CH3C(C)O* → CH3CC* + O* (MnP-type RhSi(011), b < a < c, Si-terminated, precovered with 15.2 Si nm⁻²), 1.58 nm² cell / harmonic transition-state theory on r2SCAN+rVV10//rev-vdW-DF2 (remark: the same calculation in rev-vdW-DF2 missed its lab check on clean surfaces' barriers; the surface itself rearranges; the barrier may be too high, as the path starts above the reactants' lowest state) / log10(k_f/s⁻¹) at 200 °C: 1.0 / log10(k_f/s⁻¹) at 300 °C: 3.0 / log10(k_f/s⁻¹) at 400 °C: 4.4
La-substituted polar orthorhombic ZrO2 with La on 12.5% of cation sites and 3.12% of the O sites vacant to compensate it, clamped to the polar phase's (001) plane at -2% biaxial strain, in its own lowest orientation, one quasi-random Zr28La4O62 cell / HSE06 on r2SCAN+rVV10 geometries (remark: not checked against measurements; the best-oriented polar phase is strongly distorted) / excess energy over the monoclinic thin film: -20.7 meV per formula unit
Si diffusion along the coincidence interface of Ru(0001) with N-terminated TiN(111), matched at 16:13 surface cells, rotated by 13.9°, TiN strained by 0.3% and 0.3% / RPBE (remark: the same calculation in r2SCAN missed its lab check; an idealized interface) / activation energy for migration of the Si–vacancy pair on Ru sites along [2-1-10]: 2.01 eV / activation energy for migration of the Si–vacancy pair on Ru sites along [01-10]: 2.01 eV
bare RuO2(110) surface, ordered monolayer of the amine C12H27N (R-NH2 → RNH2*, R = dodecyl) / BEEF-vdW on rev-vdW-DF2 geometries (remark: this kind of calculation missed its lab check; r2SCAN+rVV10's magnetism here may be an artefact; at one density or more, not every molecule is bonded to the surface; at one density or more, without spin, though the layer may be magnetic) / grafting density giving the lowest per-molecule energy (of 2.55, 3.4 and 5.1): 2.55 molecules/nm²